{"compound": "Bi₃Pd₂Sr₂", "space_group": "C2/m, no. 12", "system": "(100) surface plane, 5.3-Å-thick slab", "method": "HSE06", "density of states within about 0.2 eV of the Fermi level [states/eV per atom]": 0.197}
{"compound": "AlZnHf₄N₂", "space_group": "P6̄m2, no. 187", "system": "(112̄0) surface plane, 4.8-Å-thick slab", "method": "r2SCAN", "density of states within about 0.2 eV of the Fermi level [states/eV per atom]": 0.653}
{"compound": "Mo₂W₂Ta", "space_group": "R3̄m, no. 166", "method": "vdW-DF-cx", "density of states within about 0.2 eV of the Fermi level [states/eV per atom]": 0.431}
{"compound": "IrCaP", "space_group": "I4₁md, no. 109", "system": "(100) surface plane, 8.3-Å-thick slab", "method": "r2SCAN+SOC", "density of states within about 0.2 eV of the Fermi level [states/eV per atom]": 0.431}
{"compound": "IrMn₂N", "space_group": "P6̄m2, no. 187", "system": "(112̄0) surface plane, 9.2-Å-thick slab", "method": "r2SCAN", "remark": "doubtful: the cells may be in different spin or electronic states, so their differences needn't come from the stated change", "density of states within about 0.2 eV of the Fermi level [states/eV per atom]": 0.607, "spin polarisation near the Fermi level [%]": 43.52}
{"compound": "Ag₂Te₂Se", "space_group": "C2/m, no. 12", "method": "HISS", "density of states within about 0.2 eV of the Fermi level [states/eV per atom]": 0.439}
{"compound": "TaBa₂O₄", "space_group": "I4/mmm, no. 139", "method": "HSE06", "density of states within about 0.2 eV of the Fermi level [states/eV per atom]": 0.251}
{"compound": "Pd₃Pt₄Fe₂", "space_group": "C2/m, no. 12", "method": "r2SCAN", "density of states within about 0.2 eV of the Fermi level [states/eV per atom]": 0.740, "spin polarisation near the Fermi level [%]": -33.13, "largest spin moment on one atom [μB]": 3.438}